## phosphorus substituted for silicon at the (011) twin boundary in C54-structured TiSi2, boundary solute density of one atom per 1.13 nm², a, b and c assigned from shortest to longest axis
PBEsol results
remark: not checked against measurements
segregation energy from a substitutional site in bulk TiSi2 (negative if bound) (most stable site): 0.04 eV

## polar orthorhombic (Pca21) HfO2 with Zr on 50% of the cation sites, with the dopants filling adjacent cation planes in turn, normal to the polar phase's b axis, stress-free, Hf16Zr16O64 cell, uniform polarization reversal with oxygen crossing the cation planes, through Pbcm
PBEsol results
remark: the same calculation in r2SCAN+rVV10 missed its lab check; real films switch at far lower fields
intrinsic coercive field from the path's steepest slope (forward): 16.3 MV/cm
intrinsic coercive field from the path's steepest slope (backward): 16.2 MV/cm

## amorphous InGaZnO4, O atom (bonded to 3 In; 3.21 Å from the defect) at an O vacancy (charge 0; the missing O was bonded to 2 In and 1 Ga; nearest metals In at 1.4 Å, Ga at 1.7 Å, In at 2.2 Å, Ga at 3.7 Å and Ga at 3.7 Å)
HSE06 on r2SCAN geometries results
remark: such values missed their lab check; a learned potential made the glass
quadrupole coupling C_Q of ¹⁷O: 5.04 MHz

## stepped 4H-SiC(0001) surface with bilayer steps, H-terminated except at the reaction site, reaction CH3* + H* → CH2* + H2(g) (elimination from an adsorbed fragment; the group's H leaves with the other site's H) at an atom of a step's edge and the lower terrace's nearest (C-CH3 and Si-H), slab model with a 2.62 nm² lateral cell
transition-state theory on RPBE//r2SCAN+rVV10 results
remark: not checked against measurements
log10 of the rate constant of crossing the barrier in s⁻¹ (1100 °C): 1.3
log10 of the rate constant of crossing the barrier in s⁻¹ (1350 °C): 3.2
log10 of the rate constant of crossing the barrier in s⁻¹ (1600 °C): 4.5

## a-InZnO (In:Zn = 5:1), In atom (bonded to 5 O and 1 H; to 5 O without the defect; 2.16 Å from the defect) at interstitial H (charge -1; as H on metal; nearest metals In at 1.9 Å, In at 2.0 Å, In at 2.2 Å, In at 3.2 Å and Zn at 3.3 Å)
r²SCAN results
remark: such values missed their lab check, which had only other elements; a learned potential made the glass; usually not the lowest form at this charge
quadrupole coupling C_Q of ¹¹⁵In: 245 MHz
field-gradient asymmetry η: 0.32

## sigma-5 (210)[001] symmetric tilt grain boundary in fcc Ir with N impurity, one impurity atom per 0.83 nm²
r²SCAN results
remark: only its sign was checked against measurements; the fracture surfaces are metastable
Rice-Wang change in the work of separation per solute atom (negative if embrittling) (solute at its most stable site on either fracture surface): -2.19 eV
change in the work of separation per area (solute at its most stable site on either fracture surface): -0.42 J/m²

## sodium molybdenum selenide (NaMo6Se8) in R-3, structure optimized with r2SCAN
HSE06 results
ballistic conductance per area (across the (0001) plane): 0.125 ×10¹⁵ S/m²
ballistic conductance per area (across the (10-10) plane): 0.168 ×10¹⁵ S/m²
ballistic conductance per area (across the (11-20) plane): 0.163 ×10¹⁵ S/m²
ballistic conductance per area (across the (10-11) plane): 0.141 ×10¹⁵ S/m²

## clean GaN(0001)-2×2 with Ga adatoms, band of the symmetric stretch of H bonded to two Ga (mixed with the antisymmetric stretch of H bonded to two Ga; one mode per cell) at the reacting site after the step H2O(g) → OH* + H* (at an adatom and the nearest rest atom (bare Ga and bare Ga)), computational cell 1.0 nm² in area
rev-vdW-DF2 results
remark: not checked against measurements; the product may have lower forms
infrared intensity (per cell, field normal to the surface): 1.2 km/mol